Task: estimate the GGA-PBEsol result for the ditungsten carbide (001) surface (#60) (10.4 Å film).
Answer: avg. NN distance rNN 2.080 angstrom, height difference between the highest and lowest nuclei in the film 8.941 angstrom and shortest interatomic contact 2.057 angstrom

Q: What does DFT-LDA give for the Al₂Ga₂PAs₃ (112̄0) surface (#160) (3.9 Å film)?
A: The avg. NN distance rNN is 2.337 angstrom, the height difference between the highest and lowest nuclei in the film is 2.514 angstrom and the shortest interatomic contact is 2.267 angstrom.

Q: What does GGA-PBEsol give for the ordered In₀.₇₅Ga₀.₂₅N (010) surface (#8) (6.9 Å film)?
A: The avg. NN distance rNN is 2.001 angstrom, the height difference between the highest and lowest nuclei in the film is 5.657 angstrom and the shortest interatomic contact is 1.851 angstrom.

Q: What does GGA-PBEsol give for the (100) surface of NdRh2Si2 (I4/mmm) (8.0 Å film)?
A: The avg. NN distance rNN is 2.495 angstrom, the height difference between the highest and lowest nuclei in the film is 6.230 angstrom and the shortest interatomic contact is 2.337 angstrom.

Q: What does GGA-PBEsol give for the (100) face of Pd₂InSb (palladium indium antimonide) (#31) (7.9 Å film)?
A: The avg. NN distance rNN is 2.632 angstrom, the height difference between the highest and lowest nuclei in the film is 6.306 angstrom and the shortest interatomic contact is 2.587 angstrom.

Q: What does GGA-PBE give for the (010) face of YTlGe (yttrium thallium germanide) (#63) (20.7 Å film)?
A: The avg. NN distance rNN is 2.979 angstrom, the height difference between the highest and lowest nuclei in the film is 18.65 angstrom and the shortest interatomic contact is 2.901 angstrom.

Task: estimate the GGA-PBE result for the (112̄0) face of TiWN (titanium tungsten nitride) (#156) (4.5 Å film).
Answer: avg. NN distance rNN 1.999 angstrom, height difference between the highest and lowest nuclei in the film 2.967 angstrom and shortest interatomic contact 1.926 angstrom

Task: estimate the PBE+D3(BJ) result for an ultrathin sheet of titanium(III) oxychloride (#59) (1 layer).
Answer: avg. NN distance rNN 2.133 angstrom, z_max − z_min of the atomic positions 5.020 angstrom, cell parameter a 3.214 angstrom and cell length b 3.987 angstrom

Task: estimate the GGA-PBE result for a (0001) film of Co (about 14 Å thick, with Fe for the outermost Co).
Answer: avg. NN distance rNN 2.477 angstrom, z_max − z_min of the atomic positions 12.24 angstrom and nearest-neighbor distance between a substituted site and the rest of the film 2.546 angstrom

Q: What does GGA-PBEsol give for the GaInAsSb (112̄0) surface (#156) (4.3 Å film)?
A: The avg. NN distance rNN is 2.511 angstrom, the height difference between the highest and lowest nuclei in the film is 3.161 angstrom and the shortest interatomic contact is 2.406 angstrom.

Q: What does GGA-PBEsol give for the tungsten phosphide (112̄0) surface (#187) (11.2 Å film)?
A: The avg. NN distance rNN is 2.424 angstrom, the height difference between the highest and lowest nuclei in the film is 10.04 angstrom and the shortest interatomic contact is 2.364 angstrom.

Task: estimate the GGA-PBEsol result for the NbSiC₂ (112̄0) surface (#160) (4.8 Å film).
Answer: avg. NN distance rNN 1.885 angstrom, height difference between the highest and lowest nuclei in the film 3.332 angstrom and shortest interatomic contact 1.816 angstrom

Task: estimate the GGA-PBE result for the wurtzite zinc telluride (112̄0) surface (10.9 Å film).
Answer: avg. NN distance rNN 2.625 angstrom, height difference between the highest and lowest nuclei in the film 9.034 angstrom and shortest interatomic contact 2.588 angstrom

Q: What does GGA-PBE give for the ZnMg₂STe₂ (112̄0) surface (#156) (8.7 Å film)?
A: The avg. NN distance rNN is 2.546 angstrom, the height difference between the highest and lowest nuclei in the film is 7.413 angstrom and the shortest interatomic contact is 2.331 angstrom.

Task: estimate the GGA-PBE result for the (001) face of CoPdSi₂ (cobalt palladium silicide) (#4) (9.3 Å film).
Answer: avg. NN distance rNN 2.348 angstrom, height difference between the highest and lowest nuclei in the film 8.184 angstrom and shortest interatomic contact 2.278 angstrom

Task: estimate the GGA-PBEsol result for the (100) surface of GaAl2Sb3 (Imm2) (8.7 Å film).
Answer: avg. NN distance rNN 2.652 angstrom, height difference between the highest and lowest nuclei in the film 7.149 angstrom and shortest interatomic contact 2.630 angstrom

Q: What does GGA-PBE give for an ultrathin sheet of Fe₃NiS₄ (iron nickel sulfide) (remark: doubtful)?
A: The avg. NN distance rNN is 2.169 angstrom, the z_max − z_min of the atomic positions is 2.495 angstrom, the cell parameter a is 5.093 angstrom, the mean interatomic distance between iron and its 4 nearest neighbouring atoms is 2.176 angstrom and the mean interatomic distance between nickel and its 4 nearest neighbouring atoms is 2.235 angstrom.

Task: estimate the GGA-PBEsol result for the InBSb₂ (112̄0) surface (#156) (8.1 Å film).
Answer: avg. NN distance rNN 2.398 angstrom, height difference between the highest and lowest nuclei in the film 7.400 angstrom and shortest interatomic contact 2.229 angstrom

Task: estimate the GGA-PBEsol result for the (112̄0) face of InGaMgO₄ (indium gallium magnesium oxide) (#160) (5.0 Å film).
Answer: avg. NN distance rNN 1.944 angstrom, height difference between the highest and lowest nuclei in the film 3.520 angstrom and shortest interatomic contact 1.862 angstrom

Task: estimate the GGA-PBEsol result for the (111) surface of L12 TiPt3 (Pm-3m) (6.8 Å film).
Answer: avg. NN distance rNN 2.692 angstrom, height difference between the highest and lowest nuclei in the film 4.442 angstrom and shortest interatomic contact 2.683 angstrom

Task: estimate the PBE+D3(BJ) result for a sheet of ScSbSe2Te (R3m) (2 layers).
Answer: avg. NN distance rNN 2.798 angstrom, z_max − z_min of the atomic positions 16.35 angstrom and mean spacing of neighbouring layers 9.668 angstrom

Q: What does GGA-PBE give for the intermetallic PdAl₂ (111) surface (#225) (17.2 Å film)?
A: The avg. NN distance rNN is 2.542 angstrom, the height difference between the highest and lowest nuclei in the film is 14.77 angstrom and the shortest interatomic contact is 2.492 angstrom.

Q: What does GGA-PBEsol give for the manganese antimonide (112̄0) surface (#194) (6.0 Å film)?
A: The avg. NN distance rNN is 2.658 angstrom, the height difference between the highest and lowest nuclei in the film is 4.089 angstrom and the shortest interatomic contact is 2.631 angstrom.

Q: What does GGA-PBE give for the c-boron nitride (110) surface (7.7 Å film)?
A: The avg. NN distance rNN is 1.516 angstrom, the height difference between the highest and lowest nuclei in the film is 6.402 angstrom and the shortest interatomic contact is 1.459 angstrom.